orthorhombic LiUPuSe₄ (lithium uranium plutonium selenide) (space group No. 74) was studied in r2SCAN+rVV10, where its formation energy equals -1.61 eV per atom.
monoclinic Ag₂Au₃In₂ intermetallic (space group No. 12) was studied in r²SCAN, where its formation energy equals -0.12 eV per atom.
Within r²SCAN, monoclinic Y₂Ni₂Cu intermetallic (space group No. 15) is found to have a formation energy of -0.32 eV per atom.
Au8In3Ga2 (space group C2/m) was studied in r²SCAN, where its formation energy equals -0.15 eV per atom.